At the DFT-HSE06 level, an O vacancy with added N near the interface of amorphous HfO2 on amorphous InGa3Zn2O8 (0.7 Å into the amorphous InGa3Zn2O8 from interface 1) (remark: one site in one model; one charge is only metastable; the glass itself may hold the carrier; includes a wider rearrangement of the stack; this method missed its lab check) shows a (+1/0) charge transition level above the VBM of amorphous InGa3Zn2O8 of 3.09 eV.
At the TASK level, oxygen vacancy near the a-Al2O3/a-InGa3Zn2O8 interface (mixed Ga/In coordination (2 Ga, 1 In), 4.0 Å inside a-InGa3Zn2O8 from interface 1) (remark: one site in one model; a metastable level in HSE06; the same calculation in HSE06 missed its lab check) shows a (+1/0) charge transition level above the VBM of amorphous InGa3Zn2O8 of 1.29 eV.